Computed values

formula  space group  case  theory  result
Sr2MnFeO6  P4/mmm  +1.5% biaxial strain in the (001) plane  DFT (PBE)  net spin moment 0.68 μB per atom
AuAgPb3  C2  -  DFT (PBEsol)  volume per atom 25.1 Å³/atom